Computed values

beryllium aluminum oxide [Fd-3m], species: O2 | r2SCAN meta-GGA | reaction energy for O2 evolution: 11.11 eV per molecule | relative mass loss Δm/m_0 for the first O2 release step: 37.8 %